First-principles data

## clean C54-TiSi2(001), reaction MoO2Cl2 → MoOCl2* + O* at a full inhibitor layer of pyridine (bound by pyridine → C5H4N* + H*; 3.8 per nm²), lateral cell area: 1.57 nm²
optB88-vdW//r²SCAN+rVV10 results
remark: not checked against measurements; a lower path may exist; the slab has a lower form; the top may be a constrained point on the way into the layer
ΔE‡ relative to the separated reactants: -1.07 eV
shift of the transition-state energy by the inhibitor, inhibited less uninhibited surface, each at its best site: 3.87 eV

## amorphous Si3N4 with 4.3 NH2 and 4.3 NH per nm², reaction [C2H3O2]* + MoOF4 → F* + [C2H3O2]MoOF3 at a full inhibitor layer of acetic acid (bound by AcOH + NH2* → C2H3O2* + NH3; 4.3 per nm²), less one molecule per cell,, 1.16 nm² cell
optB88-vdW//r²SCAN+rVV10 results
remark: not checked against measurements; from a constrained structure, not a true saddle; its edge-sharing tetrahedra may be unusually reactive; one patch of a glass that a learned potential made; the slab has a lower form
ΔE‡ relative to the separated reactants: 0.50 eV
Ea from the adsorbed state: 1.75 eV

## non-crystalline SiCN hydrogenated to 39 at.% H (cell formula Si36N22C28H54), reaction Si-H + CH3OH → Si-OCH3 + H2 of one molecule with one Si-H bond, minimum over the sampled bonds of this type
PBE0-D3(BJ) on r²SCAN+rVV10 geometries results
remark: barely checked against measurements; the glass is a bond-switching model; probably about 0.2 eV too low, to judge by coupled cluster on molecules
TS energy (relative to the isolated molecule and bare glass): 0.97 eV

## clean Ru(0001) surface, reaction [C5H6O2]H* + Hf(OtBu)4 → [C5H6O2]Hf(OtBu)3* + tBuOH (Hf(OtBu)4 = tetrakis(tert-butoxo)hafnium) at a full inhibitor layer of acetylacetone (enol) (bound by Hacac → C5H7O2* + ½ H2; 2.5 per nm²), lateral cell area: 1.57 nm²
rev-vdW-DF2//r²SCAN+rVV10 results
remark: not checked against measurements
ΔE‡ relative to the separated reactants: 0.12 eV
Ea from the adsorbed state: 1.10 eV
energy change of reaction from isolated reactants to adsorbed products: -0.40 eV
reaction energy from the separated reactants to the separated products: 0.42 eV

## FSG dielectric (SiOF) with [F] = 7 at.% (Si36F8O68), reaction Si-O + HF → Si-F + H-O of one molecule with one Si-O bond, for cleavage of one 1.63 Å bond selected for a low transition-state energy, where the attacked Si has 4 O neighbors and the departing O has 2 Si neighbors, with an Si–O–Si angle of 132°
r²SCAN on r²SCAN+rVV10 geometries results
remark: barely checked against measurements; the glass is a bond-switching model; probably about 0.2 eV too low, to judge by coupled cluster on molecules; the highest of 2 saddles
TS energy (relative to the isolated molecule and bare glass): 0.71 eV
reaction barrier measured from the molecule's most stable state beside the bond: 1.08 eV

## a-SiO2 with an OH site density of 4.1 sites/nm², reaction O-H* + Mo(NMe2)4 → O-Mo(NMe2)3* + HNMe2 (Mo(NMe2)4 = tetrakis(dimethylamido)molybdenum) at a full inhibitor layer of (dimethylamino)trimethylsilane (bound by SiMe3(NMe2) + H* → SiC3H9* + C2H7N; 2.8 per nm²), lateral cell area: 1.45 nm²
rev-vdW-DF2//r²SCAN+rVV10 results
remark: not checked against measurements; from a constrained structure, not a true saddle; one patch of a glass that a learned potential made; the slab has a lower form
ΔE‡ relative to the separated reactants: 2.30 eV
Ea from the adsorbed state: 2.72 eV

## bare W(110), reaction Ru(tmm)(CO)3 → C7H5O3Ru* + H* (by C-H scission; Ru(tmm)(CO)3 = tricarbonyl(trimethylenemethane)ruthenium) at a full inhibitor layer of ethanol (bound by EtOH → C2H5O* + ½ H2; 6.7 per nm²), less one molecule per cell,, 1.48 nm² cell
rev-vdW-DF2//r²SCAN+rVV10 results
remark: not checked against measurements; other bonds change too; the inhibitors move aside, over an unknown barrier; the reference layer relaxed to a lower form
ΔE‡ relative to the separated reactants: 0.69 eV
Ea from the adsorbed state: 0.92 eV
shift of the transition-state energy by the inhibitor, inhibited less uninhibited surface, each at its best site: 5.69 eV
energy change of reaction from isolated reactants to adsorbed products: 0.31 eV

## bare TiN(100) surface, reaction [C4H9S]* + Ru(EtCp)(dmpd) → dmpd* + [C4H9S]Ru(EtCp) (Ru(EtCp)(dmpd) = (2,4-dimethylpentadienyl)(ethylcyclopentadienyl)ruthenium) at a full inhibitor layer of butanethiol (bound by BuSH → C4H9S* + ½ H2; 5.6 per nm²), less one molecule per cell,, lateral cell area: 1.78 nm²
r²SCAN+rVV10 results
remark: not checked against measurements; from a constrained structure, not a true saddle; the reference layer relaxed to a lower form
ΔE‡ relative to the separated reactants: 5.19 eV